When orthorhombic La$_{3}$Ga$_{8}$ [Immm] is calculated with r²SCAN, the bulk modulus B$_{0}$ is 73 GPa. We ran r²SCAN on Sr2MgAu4Sn3 [P-4m2] and found that its partial DOS of Sr 4d states at E$_{F}$ per eV and Sr atom is 0.58, its partial DOS of Au 5d states at E$_{F}$ per eV and Au atom is 0.092, its partial DOS of Sn 5s states at E$_{F}$ per eV and Sn atom is 0.039 and its partial DOS of Sn 5p states at E$_{F}$ per eV and Sn atom is 0.51.